wulfenite (PbMoO4) (space group I41/a), (123) surface
functional: DFT-r2SCAN
E_surf: 0.33 J/m²